DFT results

Compound  System  Method  Remark  Result
wurtzite-type GaN with magnesium substituted on 16.7% and titanium on 16.7% of the cation sites  (0001) film at +2% biaxial strain, one quasi-random Ga32Mg8Ti8N48 cell, single domain  DFT (LDA)  not checked against measurements  elastic constant C$_{11}$ 280 GPa; elastic constant C$_{12}$ 115 GPa; elastic constant C$_{13}$ 108 GPa; elastic constant C$_{33}$ 243 GPa; elastic constant C$_{44}$ 84 GPa
ZrO$_2$:N,Cl in the polar Pca21 orthorhombic phase, 1.56% N and 1.56% Cl anion-site substitution  stress-free, Zr32O62NCl cell, single domain, axis 1 the long one and 3 along the polarization as counted from fluorite  DFT (LDA)  not checked against measurements  elastic constant C$_{11}$ 397 GPa; elastic constant C$_{22}$ 383 GPa; elastic constant C$_{33}$ 365 GPa; elastic constant C$_{23}$ 130 GPa; elastic constant C$_{13}$ 123 GPa; elastic constant C$_{12}$ 163 GPa
Gd,F-codoped polar orthorhombic HfO$_2$ (Pca2₁) with Gd on 12.5% of cation sites and F on 6.25% of anion sites  stress-free, one quasi-random Hf28Gd4O60F4 cell, single domain, axis 1 the long one and 3 along the polarization as counted from fluorite  DFT (LDA)  not checked against measurements  elastic constant C$_{11}$ 399 GPa; elastic constant C$_{22}$ 388 GPa; elastic constant C$_{33}$ 380 GPa; elastic constant C$_{23}$ 141 GPa; elastic constant C$_{13}$ 138 GPa; elastic constant C$_{12}$ 164 GPa
wurtzite-type GaN with beryllium substituted on 4.17% and silicon on 4.17% of the cation sites  stress-free, one quasi-random Ga44Be2Si2N48 cell, single domain  DFT-HSE06  not checked against measurements  elastic constant C$_{11}$ 372 GPa; elastic constant C$_{12}$ 133 GPa; elastic constant C$_{13}$ 97 GPa; elastic constant C$_{33}$ 405 GPa; elastic constant C$_{44}$ 102 GPa
polar Pca2₁ phase of HfO$_2$ with 3.12 cat.% Ca and 6.25 cat.% Ta  stress-free, one quasi-random Hf29Ta2CaO64 cell, single domain, axis 1 the long one and 3 along the polarization as counted from fluorite  DFT (LDA)  not checked against measurements  elastic constant C$_{11}$ 420 GPa; elastic constant C$_{22}$ 410 GPa; elastic constant C$_{33}$ 393 GPa; elastic constant C$_{23}$ 138 GPa; elastic constant C$_{13}$ 133 GPa; elastic constant C$_{12}$ 169 GPa
wurtzite AlN with As on 2.08% of the anion sites  stress-free, Al48N47As cell, single domain  DFT-PBEsol  not checked against measurements  elastic constant C$_{11}$ 365 GPa; elastic constant C$_{12}$ 134 GPa; elastic constant C$_{13}$ 104 GPa; elastic constant C$_{33}$ 343 GPa; elastic constant C$_{44}$ 107 GPa
w-Zn$_{0.67}$Mg$_{0.33}$O with 4.17% Si and 4.17% compensating vacancies on the cation sublattice  stress-free, one quasi-random Zn28Mg16Si2O48 cell, single domain  r2SCAN+rVV10  not checked against measurements  elastic constant C$_{11}$ 187 GPa; elastic constant C$_{12}$ 109 GPa; elastic constant C$_{13}$ 92 GPa; elastic constant C$_{33}$ 160 GPa; elastic constant C$_{44}$ 41 GPa
polar Pca2₁ Hf$_{0.5}$Zr$_{0.5}$O$_2$ containing Eu on 12.5% of cation sites together with compensating O-site vacancies on 3.12% of O sites  stress-free, one quasi-random Hf14Zr14Eu4O62 cell, single domain, axis 1 the long one and 3 along the polarization as counted from fluorite  DFT-HSE06  not checked against measurements  elastic constant C$_{11}$ 304 GPa; elastic constant C$_{22}$ 376 GPa; elastic constant C$_{33}$ 379 GPa; elastic constant C$_{23}$ 129 GPa; elastic constant C$_{13}$ 100 GPa; elastic constant C$_{12}$ 130 GPa
Pca2₁ Hf$_{0.25}$Zr$_{0.75}$O$_2$ with 6.25% Si on the cation sites  stress-free, one quasi-random Zr23Hf7Si2O64 cell, single domain, axis 1 the long one and 3 along the polarization as counted from fluorite  DFT (LDA)  not checked against measurements; a more distorted form of the stress-free polar phase is lower  elastic constant C$_{11}$ 342 GPa; elastic constant C$_{22}$ 380 GPa; elastic constant C$_{33}$ 381 GPa; elastic constant C$_{23}$ 139 GPa; elastic constant C$_{13}$ 117 GPa; elastic constant C$_{12}$ 142 GPa
polar orthorhombic (Pca21) ZrO2 with Al on 3.12% of the cation sites and Cl on 1.56% of the anion sites  stress-free, one quasi-random Zr31AlO63Cl cell, single domain, axis 1 the long one and 3 along the polarization as counted from fluorite  DFT-PBEsol  not checked against measurements  elastic constant C$_{11}$ 331 GPa; elastic constant C$_{22}$ 365 GPa; elastic constant C$_{33}$ 357 GPa; elastic constant C$_{23}$ 122 GPa; elastic constant C$_{13}$ 98 GPa; elastic constant C$_{12}$ 131 GPa
polar Pca2₁ ZrO$_2$ containing Nd on 6.25% of cation sites together with compensating O-site vacancies on 1.56% of O sites  (111) film at +2% biaxial strain, one quasi-random Zr30Nd2O63 cell, single domain, axis 1 the long one and 3 along the polarization as counted from fluorite  r2SCAN+rVV10  not checked against measurements  elastic constant C$_{11}$ 274 GPa; elastic constant C$_{22}$ 340 GPa; elastic constant C$_{33}$ 344 GPa; elastic constant C$_{23}$ 104 GPa; elastic constant C$_{13}$ 75 GPa; elastic constant C$_{12}$ 94 GPa
Pca2₁ Hf$_{0.75}$Zr$_{0.25}$O$_2$ with 3.12% Ge on the cation sites  stress-free, one quasi-random Hf23Zr8GeO64 cell, single domain, axis 1 the long one and 3 along the polarization as counted from fluorite  DFT-PBEsol  not checked against measurements  elastic constant C$_{11}$ 352 GPa; elastic constant C$_{22}$ 384 GPa; elastic constant C$_{33}$ 382 GPa; elastic constant C$_{23}$ 129 GPa; elastic constant C$_{13}$ 108 GPa; elastic constant C$_{12}$ 137 GPa